Computed values

compound, symmetry, functional, density [g/cm³], energy above competing phases [meV/atom], cohesive energy [eV/atom], states at Fermi level [per eV per atom], experimental value
cubic W, Pm3̄n, r2SCAN, 18.92, 111, 7.86, 0.30, "density = 19 g/cm³ (β-W (A15), X-ray density from lattice constant); W (Im-3m): cohesive energy = 203 kcal/mol, or 8.8 eV per atom (298 K)"